First-principles data

Cu2Se3 in Cmc21, no. 36 / r2SCAN+rVV10 / average volume per atom 20 Å^3/atom